Q: What does r2SCAN+rVV10 give for a single Sn adatom on Si(111), with one F on each top Si atom (remark: a lower site may have been missed; the adatom is metastable, as it's lower once it enters or rearranges the surface; an idealized termination)?
A: The distance to the nearest F atom (at its lowest site) is 2.38 Å, the height above the clean surface's outermost atom (at its lowest site) is 0.90 Å and the magnitude of its Hirshfeld spin moment (at its lowest site) is 0.00 μB.